Simulation summary

With r²SCAN, we obtain for Ba2GeS3F2 in Pnma a high-frequency edge of the phonon DOS of 466 cm⁻¹, an average phonon frequency of 192 cm⁻¹, a T_D derived from the average phonon frequency of 368 K, a maximum phonon gap of 25 cm⁻¹, a zero-point energy of 35.6 meV atom⁻¹ and a specific isochoric heat capacity c_v at T = 298 K of 0.380 J g⁻¹ K⁻¹. Calculations on SrGeMoO₅ in No. 15 with r²SCAN+U yield a high-frequency edge of the phonon DOS of 831 cm⁻¹, an average phonon frequency of 357 cm⁻¹, a T_D derived from the average phonon frequency of 685 K, a maximum phonon gap of 81 cm⁻¹, a zero-point energy of 66.4 meV atom⁻¹ and a specific isochoric heat capacity c_v at T = 298 K of 0.454 J g⁻¹ K⁻¹. Calculations on CsCl-type HfCo with r²SCAN yield a high-frequency edge of the phonon DOS of 201 cm⁻¹, an average phonon frequency of 150 cm⁻¹, a T_D derived from the average phonon frequency of 288 K, a maximum phonon gap of 0 cm⁻¹, a zero-point energy of 27.9 meV atom⁻¹ and a specific isochoric heat capacity c_v at T = 298 K of 0.201 J g⁻¹ K⁻¹. Calculations on Nb₂V₂C₃ in No. 12 with r²SCAN yield a high-frequency edge of the phonon DOS of 721 cm⁻¹, an average phonon frequency of 407 cm⁻¹, a T_D derived from the average phonon frequency of 781 K, a maximum phonon gap of 202 cm⁻¹, a zero-point energy of 75.7 meV atom⁻¹ and a specific isochoric heat capacity c_v at T = 298 K of 0.387 J g⁻¹ K⁻¹. Calculations on calcite lutetium orthoborate in No. 167 with r²SCAN yield a high-frequency edge of the phonon DOS of 1376 cm⁻¹, a highest LO phonon frequency at Γ of 1376 cm⁻¹, an average phonon frequency of 503 cm⁻¹, a T_D derived from the average phonon frequency of 964 K, a maximum phonon gap of 277 cm⁻¹ and a zero-point energy of 93.5 meV atom⁻¹. With r²SCAN+rVV10, we obtain for BaMnSe₂ in No. 14 a high-frequency edge of the phonon DOS of 268 cm⁻¹, a highest LO phonon frequency at Γ of 268 cm⁻¹, an average phonon frequency of 125 cm⁻¹, a T_D derived from the average phonon frequency of 239 K, a maximum phonon gap of 10 cm⁻¹ and a zero-point energy of 23.2 meV atom⁻¹. Calculations on La₆BiO₁₂ in No. 148 with r²SCAN (remark: may be too low, without LO-TO splitting) yield a high-frequency edge of the phonon DOS of 565 cm⁻¹. Calculations on Cs₃Cr₂Cl₉ in No. 194 with r²SCAN+U+rVV10 yield a high-frequency edge of the phonon DOS of 372 cm⁻¹, a highest LO phonon frequency at Γ of 370 cm⁻¹, an average phonon frequency of 160 cm⁻¹, a T_D derived from the average phonon frequency of 308 K, a maximum phonon gap of 45 cm⁻¹ and a zero-point energy of 29.8 meV atom⁻¹. Calculations on CdAl₄As₄Se in No. 160 with r²SCAN yield a high-frequency edge of the phonon DOS of 399 cm⁻¹, a highest LO phonon frequency at Γ of 398 cm⁻¹, an average phonon frequency of 216 cm⁻¹, a T_D derived from the average phonon frequency of 414 K, a maximum phonon gap of 92 cm⁻¹ and a zero-point energy of 40.1 meV atom⁻¹. With r²SCAN, we obtain for Cu₃VTeS₃ in No. 160 a high-frequency edge of the phonon DOS of 454 cm⁻¹, a highest LO phonon frequency at Γ of 451 cm⁻¹, an average phonon frequency of 213 cm⁻¹, a T_D derived from the average phonon frequency of 408 K, a maximum phonon gap of 89 cm⁻¹ and a zero-point energy of 39.5 meV atom⁻¹. With r²SCAN+rVV10, we obtain for NaLiPb2Br6 in R3 a high-frequency edge of the phonon DOS of 238 cm⁻¹, a highest LO phonon frequency at Γ of 238 cm⁻¹, an average phonon frequency of 100 cm⁻¹, a T_D derived from the average phonon frequency of 192 K, a maximum phonon gap of 27 cm⁻¹ and a zero-point energy of 18.6 meV atom⁻¹. With r²SCAN, we obtain for RbPO2F2 in Pnma a high-frequency edge of the phonon DOS of 1366 cm⁻¹, a highest LO phonon frequency at Γ of 1366 cm⁻¹, an average phonon frequency of 388 cm⁻¹, a T_D derived from the average phonon frequency of 744 K, a maximum phonon gap of 283 cm⁻¹ and a zero-point energy of 72.2 meV atom⁻¹.